Q: What does r2SCAN+rVV10 give for an m-Hf0.5Zr0.5O2 (110) slab in vacuum (P21/c, 8 cation layers) (alternating Hf/Zr layers, coverage of 3 NH3 per 38 Å² surface cell on each side) (remark: not checked against measurements; some molecules are loosely bound and turn easily; sensitive to the arrangement of H)?
A: The percentage change from bulk in the separation of cation layers 1 and 2 (labelled from the surface whose vacuum level is higher) is -4.9 %, the percentage change from bulk in the separation of cation layers 2 and 3 (labelled from the surface whose vacuum level is higher) is 1.9 %, the percentage change from bulk in the separation of cation layers 3 and 4 (labelled from the surface whose vacuum level is higher) is -1.3 %, the percentage change from bulk in the separation of cation layers 4 and 5 (labelled from the surface whose vacuum level is higher) is 0.8 %, the percentage change from bulk in the separation of cation layers 5 and 6 (labelled from the surface whose vacuum level is higher) is -1.4 % and the percentage change from bulk in the separation of cation layers 6 and 7 (labelled from the surface whose vacuum level is higher) is 1.8 %.